Calculations on Cd4 Cs1 Fe5 S12 (P1, #1) with r²SCAN yield a net magnetic moment of 0.0 μB per atom.

Calculations on MnAuSn (F-43m) with r²SCAN yield a shear modulus of 28 GPa and a Young's modulus of 76 GPa.

With r²SCAN, we obtain for Al1 Ge1 Mn2 (P4/mmm, #123) a magnetisation with spins free to turn of 0.00 T and a lead of the lowest order, collinear or not, over parallel spins of 147 meV per magnetic atom.

Calculations on O5 V4 (I4/m, #87) with r2SCAN+U yield a largest atomic moment of 1.78 μB, a magnetisation of 0.00 T and a lead of parallel spins over the best other order of -244 meV per magnetic atom.

With r2SCAN+rVV10, we obtain for Sn5 Te4 (P-31m, #162) a formation energy of -0.2 eV per atom.

Calculations on Ge3 Hf1 (Imma, #74) with r²SCAN yield a density of 8.66 g/cm³, an energy above competing phases of 47 meV/atom, a cohesive energy of 4.81 eV/atom and a states at Fermi level of 0.20 per eV per atom.

With r²SCAN, we obtain for strontium zirconium trioxide (P63/mmc, #194) a formation energy of -3.3 eV per atom. When SrZrO3 (Pnma) is measured, the formation enthalpy is -1778.2 kJ/mol (298 K).

With r2SCAN+rVV10, we obtain for In12 P10 S3 (Cc, #9) a bulk modulus of 55 GPa.

Calculations on Ba3 Pb1 Po3 Te1 (Pm-3m, #221) with HSE06 with spin-orbit coupling yield a computed band gap of 0.0 eV.

Calculations on MoAsO4 (P21/c) with r2SCAN+U yield a largest atomic moment of 0.43 μB, a magnetisation of 0.00 T and a lead of parallel spins over the best other order of -6 meV per magnetic atom.

With PBEsol+DMFT at 600 K, we obtain for Ca1 K4 Nb4 O15 Rh1 (P4/m, #83) (double counting: following, bands: pbesol, kelvin: 600) a magnetic ions' share of the states at the poorer edge of the gap by DMFT, taken as 0 if there is no gap or a wide band sets it of 0.00 %.

Calculations on Fe3Sb2O7Br (R3m) with r2SCAN+U+rVV10 yield a density of 5.24 g/cm³ and an energy above competing phases of 144 meV/atom.

With r2SCAN+U, we obtain for Fe1 Ga1 Mo1 O6 (P-6m2, #187) a shear modulus of 34 GPa and a Young's modulus of 92 GPa.

Calculations on Ti2N2S (P-3m1) with r²SCAN yield a density of 4.28 g/cm³, an energy above competing phases of 54 meV/atom, a cohesive energy of 5.97 eV/atom and a states at Fermi level of 0.03 per eV per atom.

With r2SCAN+rVV10, we obtain for As2 Se3 V3 (Cm, #8) a formation energy of -0.7 eV per atom.

With HSE, we obtain for F5 Fe1 Sr1 (C2/c, #15) a computed band gap of 5.0 eV.